Calculated properties

r²SCAN run on Cu4 Pd1 Y5 (space group P4/mmm), V_Pd^×, 40 atoms per supercell, pure elements as reference finished: E_form = 2.24 eV
r²SCAN run on As4 Pb1 Si1 Zn2 (space group Fmm2) finished: average volume per atom = 23.9 A^3/atom